PET-OMat-S (machine-learned potential) gives BaCrNiAs₂ in I4̄m2 (remark: without LO-TO splitting) a highest zone-center phonon of 277 cm⁻¹.
DFT-r2SCAN gives Na₂S₃ in Fdd2 (remark: without LO-TO splitting) a highest zone-center phonon of 471 cm⁻¹.
DFT-r2SCAN predicts that Y₂N in R3̄m (remark: without LO-TO splitting) has a highest zone-center phonon of 379 cm⁻¹.
DFT-r2SCAN predicts that ordered Hg₀.₅Mg₀.₅Se in Pmc2₁ (+2.4% isotropic strain within the (001) plane) (remark: without LO-TO splitting) has a highest zone-center phonon of 268 cm⁻¹.
PET-MAD-S 1.6 (machine-learned potential) gives Ge4SnSSe4 in R3m (+2.25% uniaxial strain along [1-100], other dimensions held) (remark: without LO-TO splitting) a highest zone-center phonon of 256 cm⁻¹.
DFT-r2SCAN predicts that K₂AlH₅ in P4/mmm (remark: without LO-TO splitting) has a highest zone-center phonon of 1517 cm⁻¹.
PET-OMat-S (machine-learned potential) predicts that SrCa₂Tl₂As₄ in C2/m (in the unit cell of SrCa₂In₂As₄) (remark: without LO-TO splitting) has a highest zone-center phonon of 195 cm⁻¹.
DFT-r2SCAN gives Ge2N2O in Cmc21 (+2% uniaxial strain along [010]) (remark: without LO-TO splitting) a highest zone-center phonon of 913 cm⁻¹.
DFT-HSE06 predicts that Ag4Si in Im-3m (remark: without LO-TO splitting) has a highest zone-center phonon of 303 cm⁻¹.
DFT-PBEsol predicts that β-Co2As2O7 in C2/m (at 5 GPa) (remark: without LO-TO splitting) has a highest zone-center phonon of 951 cm⁻¹.
DFT-r2SCAN predicts that Sn₄AsI₅ in C2/m (remark: without LO-TO splitting) has a highest zone-center phonon of 148 cm⁻¹.
HSE06+D3(BJ) gives OI₂ in I4₁/amd (remark: without LO-TO splitting) a highest zone-center phonon of 567 cm⁻¹.
rVV10 predicts that SnMo₂S₅Se in Cm (-1% isotropic strain within the (001) plane) (remark: without LO-TO splitting) has a highest zone-center phonon of 426 cm⁻¹.
HSE06+D3(BJ) predicts that InAlS₃ in Cmc2₁ (remark: without LO-TO splitting) has a highest zone-center phonon of 500 cm⁻¹.
DFT-HSE06 gives Ca2RuGaN in P4/mmm (remark: without LO-TO splitting) a highest zone-center phonon of 703 cm⁻¹.
DFT-PBEsol predicts that TiCr₅ in C2/m (-1.6% isotropic strain within the (010) plane) (remark: without LO-TO splitting) has a highest zone-center phonon of 374 cm⁻¹.